Computed values

[r2SCAN+rVV10] α-cristobalite SiO2(101) with 4.9 single silanols per nm², reaction O-Hf(MeCp)2(OMe)* + H2O → O-Hf(MeCp)(OH)(OMe)* + MeCpH (co-reactant's ligand exchange; following O-H* + Hf(MeCp)2Me(OMe) → O-Hf(MeCp)2(OMe)* + CH4; the grafted Hf is bonded to one O of the surface), 1.63 nm² cell: length of the new Hf-O bond in the product = 1.93 Å
[r2SCAN+rVV10] hydroxylated monoclinic HfO₂(-111) with 2.3×10¹⁴ cm⁻² terminal and 2.3×10¹⁴ cm⁻² bridging OH groups, reaction O-H* + HfCp(NMe2)3 → O-Hf(NMe2)3* + CpH (first ligand exchange), surface supercell of 1.31 nm²: length of the new Hf-O bond in the product = 1.92 Å
[r2SCAN+rVV10] hydroxylated (0001) surface of hexagonal La₂O₃ with 10.0 OH groups per nm², reaction O-HfCl3* + H2O → O-HfCl2(OH)* + HCl (co-reactant's ligand exchange; following O-H* + HfCl4 → O-HfCl3* + HCl; the grafted Hf is bonded to one O and two OH of the surface), surface supercell of 1.20 nm²: length of the new Hf-O bond in the product = 2.05 Å, length of the new H-O bond in the product = 0.97 Å
[r2SCAN+rVV10] hydroxylated α-Al₂O₃(0001) surface (15.3 bridging OH nm⁻²), reaction O-H* + Hf(MeCp)2Me(OMe) → O-Hf(MeCp)2(OMe)* + CH4 (first ligand exchange), surface supercell of 1.37 nm²: length of the new Hf-O bond in the product = 1.94 Å
[r2SCAN+rVV10] amorphous MoO₃, OH coverage 4.1 nm⁻² (native MoOx model), reaction O-H* + Hf(NMe2)4 → O-Hf(NMe2)3* + HNMe2 (Hf(NMe2)4 = tetrakis(dimethylamido)hafnium), supercell area of 1.46 nm² (remark: one patch of a glass that a learned potential made): length of the new Hf-O bond in the product = 2.07 Å
[r2SCAN+rVV10] β-Si₃N₄(0001) with 6.0 × 10¹⁴ cm⁻² OH and 6.0 × 10¹⁴ cm⁻² NH, reaction O-H* + HfCp2Cl2 → O-Hf(C5H5)2Cl* + HCl (HfCp2Cl2 = dichlorobis(cyclopentadienyl)hafnium), supercell area of 1.50 nm² (remark: the slab has a lower form): length of the new Hf-O bond in the product = 2.04 Å
[r2SCAN+rVV10] amorphous TiO₂ surface bearing 4.1 OH groups per nm², reaction O-H* + HfI4 → O-HfI3* + HI, supercell area of 1.46 nm² (remark: one patch of a glass that a learned potential made): length of the new Hf-O bond in the product = 2.11 Å
[r2SCAN+rVV10] amorphous InGaZnO₄ with 6.9 OH groups per square nanometer, reaction O-H* + Hf(NMe2)4 → O-Hf(NMe2)3* + HNMe2 (first ligand exchange), surface supercell of 1.16 nm² (remark: one patch of a glass that a learned potential made): length of the new Hf-O bond in the product = 1.91 Å
[r2SCAN+rVV10] adsorbate-free β-Ga₂O₃(010), reaction Hf(NMe2)4 → Hf(NMe2)3* + NMe2* (dissociative adsorption), surface supercell of 1.37 nm²: length of the new Hf-O bond in the product = 1.89 Å, length of the new N-Ga bond in the product = 2.01 Å
[r2SCAN+rVV10] W native oxide, modeled as a-WO₃ with 4.1 OH/nm², reaction O-H* + Hf(OiPr)4 → O-Hf(OiPr)3* + iPrOH (Hf(OiPr)4 = tetraisopropoxohafnium), supercell area of 1.46 nm² (remark: one patch of a glass that a learned potential made; other bonds change too): length of the new Hf-O bond in the product = 2.25 Å
[r2SCAN+rVV10] Cu2O(100) with 5.6 bridging OH per nm² (a model of copper's native oxide), reaction O-H* + HfCp(NMe2)3 → O-Hf(C5H5)(NMe2)2* + HNMe2 (HfCp(NMe2)3 = (cyclopentadienyl)tris(dimethylamido)hafnium), 1.43 nm² cell: length of the new Hf-O bond in the product = 1.96 Å
[r2SCAN+rVV10] hydroxylated monoclinic ZrO2(-111), with 4.5 bridging OH per nm², reaction Hf(MeCp)2Me(OMe) → Hf(MeCp)2(OMe)* + Me* (Hf(MeCp)2Me(OMe) = methoxo(methyl)bis(methylcyclopentadienyl)hafnium), 1.33 nm² cell: length of the new Hf-O bond in the product = 2.03 Å, length of the new C-Zr bond in the product = 2.37 Å